F-43m GaSb (110) deposited on Fm-3m Mg2Sn (111) by r2SCAN+rVV10 with HSE06 band edges -> Ev(film) - Ev(substrate) -0.0700 eV, Ec(film) - Ec(substrate) 0.503 eV
P4/nmm BaHfN2 (001) deposited on P-421m BaTe3 (001) by r2SCAN+rVV10 with HSE06 band edges -> Ev(film) - Ev(substrate) 0.817 eV, Ec(film) - Ec(substrate) 1.58 eV
R-3m LiCoO2 (10-14) deposited on F-43m InP (110) by r2SCAN+rVV10 with HSE06 band edges -> Ev(film) - Ev(substrate) -0.977 eV, Ec(film) - Ec(substrate) 1.89 eV
I41/amd TaBO4 (110) deposited on Pca21 Bi2MoO6 (110) by r2SCAN+rVV10 with HSE06 band edges -> Ev(film) - Ev(substrate) -0.787 eV, Ec(film) - Ec(substrate) 1.46 eV
P63mc AlN (11-20) deposited on Pcca BiGaO3 (010) by r2SCAN+rVV10 with HSE06 band edges -> Ev(film) - Ev(substrate) 0.556 eV, Ec(film) - Ec(substrate) 3.26 eV
R-3m YOF (0001) deposited on I41/amd LuPO4 (100) by r2SCAN+rVV10 with HSE06 band edges -> Ev(film) - Ev(substrate) 0.359 eV, Ec(film) - Ec(substrate) -1.27 eV
F-43m AlSb (110) deposited on P63/mmc MoTe2 (0001) by r2SCAN+rVV10 with HSE06 band edges -> Ev(film) - Ev(substrate) 0.0102 eV, Ec(film) - Ec(substrate) 0.356 eV
R-3 BaSnF6(11-20) on P-3m1 CaMg2As2(0001) by r2SCAN+rVV10 with HSE06 band edges -> Ev(film) - Ev(substrate) -7.25 eV, Ec(film) - Ec(substrate) -1.34 eV
P42/mnm MgF2(100) on Fm-3m ZrO2(110), fit 3 by r2SCAN+rVV10 with HSE06 band edges -> Ev(film) - Ev(substrate) -3.01 eV, Ec(film) - Ec(substrate) 1.62 eV
Fm-3m NaI (110) deposited on F-43m BP (110), fit 2 by r2SCAN+rVV10 with HSE06 band edges -> Ev(film) - Ev(substrate) -1.58 eV, Ec(film) - Ec(substrate) 0.941 eV
F-43m ZnTe (100) deposited on P42/ncm AuI (001) by r2SCAN+rVV10 with HSE06 band edges -> Ev(film) - Ev(substrate) 0.766 eV, Ec(film) - Ec(substrate) 0.698 eV
Fm-3m NaCl (100) deposited on I-42d ZnSnP2 (110), fit 3 by r2SCAN+rVV10 with HSE06 band edges -> Ev(film) - Ev(substrate) -3.20 eV, Ec(film) - Ec(substrate) 1.76 eV
Fm-3m LiF (100) deposited on I4mm BaSrTi2O6 (110) [perovskite (100)] by r2SCAN+rVV10 with HSE06 band edges -> Ev(film) - Ev(substrate) -2.64 eV, Ec(film) - Ec(substrate) 5.91 eV
P3221 SiO2 (10-10) deposited on I-42d CuBS2 (101) by r2SCAN+rVV10 with HSE06 band edges -> Ev(film) - Ev(substrate) -3.55 eV, Ec(film) - Ec(substrate) 1.58 eV
Fm-3m SrF2 (110) deposited on Fm-3m Rb2TeCl6 (110), fit 2 by r2SCAN+rVV10 with HSE06 band edges -> Ev(film) - Ev(substrate) -2.53 eV, Ec(film) - Ec(substrate) 3.46 eV
F-43m BP (110) deposited on Fd-3m CoAl2O4 (110) by r2SCAN+rVV10 with HSE06 band edges -> Ev(film) - Ev(substrate) 1.40 eV, Ec(film) - Ec(substrate) -1.74 eV
Pnma Ba3GeO (010) deposited on R-3m CaCN2 (01-12) by r2SCAN+rVV10 with HSE06 band edges -> Ev(film) - Ev(substrate) 3.32 eV, Ec(film) - Ec(substrate) -0.953 eV
P2/c GdTaO4 (010) deposited on P-3m1 CaMg2N2 (0001) by r2SCAN+rVV10 with HSE06 band edges (remark: 4f levels left out) -> Ev(film) - Ev(substrate) -4.01 eV, Ec(film) - Ec(substrate) -1.71 eV
Fm-3m PbF2 (111) deposited on P-3m1 HfS2 (0001) by r2SCAN+rVV10 with HSE06 band edges -> Ev(film) - Ev(substrate) -0.446 eV, Ec(film) - Ec(substrate) 3.14 eV
F-43m BN (100) deposited on P4/mbm RbAlF4 (001) by r2SCAN+rVV10 with HSE06 band edges -> Ev(film) - Ev(substrate) 2.02 eV, Ec(film) - Ec(substrate) -1.85 eV
P42/mnm TiO2(101) on Pnma LaGaO3(110) by r2SCAN+rVV10 with HSE06 band edges -> Ev(film) - Ev(substrate) 0.730 eV, Ec(film) - Ec(substrate) -1.40 eV
Pm-3m CsCl (110) deposited on P3121 BaZnO2 (10-10), fit 4 by r2SCAN+rVV10 with HSE06 band edges -> Ev(film) - Ev(substrate) -1.53 eV, Ec(film) - Ec(substrate) 1.08 eV
P-3m1 MgI2 (0001) deposited on P-31m PbSb2O6 (11-20), fit 3 by r2SCAN+rVV10 with HSE06 band edges -> Ev(film) - Ev(substrate) 0.634 eV, Ec(film) - Ec(substrate) 1.56 eV
R-3m YOF (0001) deposited on R-3c TeO3 (0001) by r2SCAN+rVV10 with HSE06 band edges -> Ev(film) - Ev(substrate) 2.22 eV, Ec(film) - Ec(substrate) 5.74 eV